S$_{2}$Y$_{3}$Zn (space group Cmcm)
functional: DFT-r2SCAN
heat of formation: -1.6 eV per atom

BCCoY (space group P4/nmm)
functional: DFT-r2SCAN
heat of formation: -0.4 eV per atom

Bi$_{5}$Fe$_{2}$O$_{12}$ (space group C2/m)
functional: r2SCAN+U
heat of formation: -1.3 eV per atom

CePtZn (space group Pnma)
functional: r2SCAN+rVV10
heat of formation: -0.9 eV per atom

AgAlCd$_{2}$Te$_{4}$ (space group I$\bar{4}$)
functional: DFT-r2SCAN
heat of formation: -0.5 eV per atom

ReSiZr (space group P$\bar{6}$2m)
functional: DFT-r2SCAN
heat of formation: -0.8 eV per atom

BaSO4-type BH$_{4}$Na
functional: DFT-r2SCAN
heat of formation: -0.4 eV per atom
experimental value: BH4Na (Fm-3m): formation enthalpy = -45.53 kcal/mol, or -0.3291 eV/atom (298 K)

C14 MgCo2 (space group P63/mmc)
functional: DFT-r2SCAN
heat of formation: 0.0 eV per atom

AlNiTh (space group P$\bar{6}$2m)
functional: DFT-r2SCAN
heat of formation: -0.6 eV per atom

Cr$_{6}$Ta$_{7}$ (space group R$\bar{3}$m)
functional: DFT-r2SCAN
heat of formation: 0.1 eV per atom

N$_{3}$Sc$_{2}$Zr (space group Immm)
functional: DFT-r2SCAN
heat of formation: -2.1 eV per atom

GeS$_{4}$Sb$_{2}$ (space group R3m)
functional: r2SCAN+rVV10
heat of formation: -0.2 eV per atom